First-principles data

AuNbF6 in Fm-3m by DFT-r2SCAN (remark: doubtful) -> orientationally averaged effective hole mass (harmonic average) 1.918 m₀
Pd2AuCu3 in P4/mmm by DFT-HSE06 (remark: without LO-TO splitting) -> maximum zone-center phonon frequency (no LO-TO splitting) 208 cm⁻¹